Calculated properties

When RhAgTe4 (100) [P2/m] (10.2 Å film) is calculated with PBEsol+DMFT, the largest long-lived d-shell local moment in the paramagnetic state is 0.000 Bohr magnetons, the largest instantaneous d-shell moment m_inst is 1.141 Bohr magnetons and the mass enhancement factor is 1.010. When the (010) surface of Sr2PtZn [P21/m] (6.6 Å film) is calculated with r²SCAN, the mean nearest-neighbour (NN) spacing is 2.797 Å, the distance between the top and bottom atomic planes of the slab is 4.600 Å and the smallest interatomic separation is 2.471 Å. When In3GaTe2Se2 [R3m] is calculated with HSE06+D3(BJ), the calculated width of the largest electronic gap close to E_F is 0.545 eV and the calculated energy separation between the highest filled and lowest empty states is 0.545 eV. We ran HSE on the (100) surface of KSnH [Ama2] (9.3 Å film) and found that its calculated VBM–CBM gap is 0.54 eV. When a Ni-for-Zn substitution (NiZn) in trirutile zinc tantalate (1 in 4) is calculated with RS-DDH, the calculated width of the largest electronic gap close to E_F is 4.773 eV, the calculated energy separation between the highest filled and lowest empty states is 4.773 eV, the total spin magnetic moment of the cell is 2 Bohr magnetons and the maximum atom-resolved spin moment is 1.752 Bohr magnetons. In experiments on undoped ZnTa2O6 (Pbcn), the band gap is 4.36 eV. When a Mn-for-Cu substitution (MnCu) in CuCdAlTe3 [Cm] (1 in 6) is calculated with r2SCAN+rVV10 (remark: doubtful: the moment doesn't fit the electron count, so bands are partly filled on this k-mesh), the total spin magnetic moment of the cell is 4.25 Bohr magnetons and the maximum atom-resolved spin moment is 4.444 Bohr magnetons. When Zr4Al (110) [I4/m] (5.0 Å film) is calculated with r²SCAN, the mean nearest-neighbour (NN) spacing is 2.869 Å, the distance between the top and bottom atomic planes of the slab is 3.397 Å and the smallest interatomic separation is 2.861 Å. When Sr3BiS4 (100) [I4/mmm] (12.0 Å film) is calculated with HSE (remark: doubtful), the vacuum work function is 3.43 eV. When neutral interstitial Mo (Mo_i) in MoCoGe4 [Pmc2_1] (24-atom cell, from the pure elements) is calculated with GGA-PBEsol, the formation energy E_f is 3.21 eV. When Pd4CuIn [C2/m] is calculated with HSE (remark: doubtful: it includes the strain energy of another functional's geometry), the formation energy from the elements is -0.45 eV atom⁻¹. When TiTa2Nb2C4 [Cm] is calculated with PET-OMat-S (machine-learned potential), the average volume per atom is 12.3 Å^3/atom. We ran r2SCAN+SOC on Ag4Al3GaSe8 [P1] and found that its calculated VBM–CBM gap is 1.59 eV. When a free-standing 2D crystal of CuNb2Se6 [C2/m] (2 layers) is calculated with r2SCAN+D3(BJ)-ATM, the DOS near E_F (about ±0.2 eV) is 0.384 states/eV per atom. We ran r²SCAN on an As-for-Sb substitution (AsSb) in Na2AuSb [Cmcm] (1 in 8) and found that its energy of substitution is -0.11 eV. We ran r²SCAN on LaRu2B2 (010) [Fddd] (9.1 Å film) and found that its DOS near E_F (about ±0.2 eV) is 0.561 states/eV per atom. We ran PBEsol+DMFT on TiAg2Al (110) [P4/mmm] (8.4 Å film) and found that its largest long-lived d-shell local moment in the paramagnetic state is 1.239 Bohr magnetons, its largest instantaneous d-shell moment m_inst is 1.984 Bohr magnetons and its mass enhancement factor is 1.896. When FeCo4Pt (10-10) [P6/mmm] (3.5 Å film) is calculated with GGA-PBEsol, the magnetic moment per atom is 1.81 Bohr magnetons per atom. We ran MS1 on Sc6SbAs3S2 [P-1] and found that its DOS near E_F (about ±0.4 eV) is 0.311 states/eV per atom. We ran r2SCAN+SOC on Si substituting for Ge in wurtzite-stannite Cu2HgGeS4 [Pmn21] (1 in 4) and found that its energy of substitution is -0.92 eV. We ran r²SCAN on a thin (110)-oriented layer of IrCo2Al (about 7 Å thick, with Ga for the outermost Al) and found that its calculated VBM–CBM gap is 0.00 eV. When a Sn-for-S substitution (SnS) in 2H-tungsten disulfide [P6_3/mmc] (1 in 16) is calculated with OFR2 (remark: doubtful: it includes the strain energy of another functional's geometry), the energy of substitution is 3.50 eV. We ran rev-vdW-DF2 on a free-standing 2D crystal of platinum disulfide [Pbca] (1 layer) and found that its valence band maximum below the vacuum level is 5.89 eV. When ScAl2Si2 [P-3m1] is calculated with r2SCAN+rVV10, the DOS near E_F (about ±0.2 eV) is 0.343 states/eV per atom. When vanadium aluminum carbide (11-20) [R3m] (8.6 Å film) is calculated with GGA-PBEsol, the DOS near E_F (about ±0.2 eV) is 0.781 states/eV per atom.